hydrogenated amorphous silicon carbon nitride (SiCN:H) with 39 at.% H (model composition Si36N22C28H54), reaction Si-C + H2O → Si-OH + H-C of one molecule with one Si-C bond, at one 1.89 Å bond picked for a low product, with the attacked Si bonded to 1 H, 1 N and 2 C, and the leaving C to 1 H and 3 Si at angles of 90°, 110° and 146° to the bond, with the molecule beside it, before it reacts
functional: r2SCAN+rVV10
remark: the glass is a bond-switching model
Bader charge of the attacked Si: 2.83 e
Bader charge of the leaving C: -2.10 e
Bader charge of the molecule's O: -1.23 e
Bader charge of the transferred H: 0.61 e

gaseous Al(CH2CHCH2)(N(CH3)2)2
functional: PBE0-D3(BJ)
dipole moment: 0.99 D
HOMO energy: -5.93 eV
calculated HOMO-LUMO gap: 5.62 eV
zero-point energy: 616.2 kJ/mol
standard entropy at 298 K: 500 J/(mol K)

gas-phase dissociative electron attachment e⁻ + SiPh → Si + Ph⁻
functional: PBE0-D3(BJ)//ωB97X-D3(BJ)
remark: not checked against measurements
thermochemical threshold energy at 0 K: 2.61 eV

α-beryllium oxide, Hf replacing Be, q = +2, defect density 1×10²⁰ cm⁻³, without phonon-carrier scattering
functional: HSE06 (partly with r2SCAN force constants) + T-matrix and Boltzmann transport
remark: the same calculation in r2SCAN missed its lab check on dopants that give free carriers; the defect's scattering is probably a little low; rough, as a distortion around the defect is nearly unstable
mean phonon-defect scattering rate from the force-constant change alone (3 THz): 5.4 ns⁻¹
mean phonon-defect scattering rate from the force-constant change alone (4 THz): 86 ns⁻¹
mean phonon-defect scattering rate from the force-constant change alone (6 THz): 240 ns⁻¹
mean phonon-defect scattering rate from the force-constant change alone (8 THz): 220 ns⁻¹
mean phonon-defect scattering rate from the force-constant change alone (12 THz): 110 ns⁻¹
mean phonon-defect scattering rate from the force-constant change alone (16 THz): 100 ns⁻¹

isolated Pd adatom on graphene
functional: transition-state theory on r2SCAN+rVV10
remark: this method missed its lab check on barriers; only a scale, as the barrier is under 3 kT
rate per path of hopping in the easiest direction (25 °C): 4.7e+11 s⁻¹
rate per path of hopping in the easiest direction (100 °C): 6.2e+11 s⁻¹
rate per path of hopping in the easiest direction (250 °C): 8.6e+11 s⁻¹
rate per path of hopping in the easiest direction (400 °C): 1e+12 s⁻¹

InGaZnO4 (amorphous, quench rate = 270 K/ps), In atom (bonded to 5 O at 2.07 to 2.34 Å), pristine structure from quench run 8
functional: r2SCAN with semicore states
remark: such values missed their lab check, which had only other elements; a learned potential made the glass
quadrupole coupling C_Q of ¹¹⁵In: 231 MHz

fluorinated wz-ZnO(10-10), 11.9 F nm⁻², reaction Zn* + 2 F* + HI(g) → Zn vacancy + ZnFI(g) + HF(g) at a top Zn atom (originally bonded to 4 F and 1 O), 1.34 nm² surface cell
functional: rev-vdW-DF2//r2SCAN+rVV10
remark: r2SCAN+rVV10 missed its lab check on which materials etch; the surface is metastable, as it has a lower form
overall reaction energy per atom removed: 1.34 eV

vacuum-separated Hf0.5Zr0.5O2 (011) slab containing 8 cation planes and constructed from the non-centrosymmetric orthorhombic structure (space group Pca2_1), spontaneous polarization along c, Hf/Zr/Hf/Zr plane sequence, top and bottom surfaces each with 3 HF added per 37 Å²
functional: r2SCAN+rVV10
remark: not checked against measurements
mean bond length of OH bound to 3 cations (at the polarization's positive face): 2.27 Å
mean Bader charge of OH bound to 3 cations (at the polarization's positive face): -0.67 e
mean bond length of H2O bound to 1 cation (at the polarization's positive face): 2.18 Å
mean Bader charge of H2O bound to 1 cation (at the polarization's positive face): 0.06 e